{"formula": "Sr2Zr11CdAl2Bi2", "sg": "No. 139", "xc": "DFT-PBEsol", "volume [A^3/atom]": 23.5}
{"formula": "ZrTa3N6", "sg": "No. 11", "xc": "DFT-r2SCAN", "theoretical density [g cm⁻³]": 10.88, "energy above the lowest-energy combination of other phases [meV/atom]": 27, "cohesive energy of the solid [eV per atom]": 7.21, "DOS at the Fermi level [per eV per atom]": 0.17}